Simulation summary

We ran PBE on HgIBr (mercury(II) bromide iodide) (Cmc2$_{1}$) and found that its enthalpy of formation is -0.4 eV per atom.

We ran r²SCAN on Zr$_{2}$TiBi$_{3}$ (P6$_{3}$/mmc) and found that its enthalpy of formation is -0.4 eV per atom.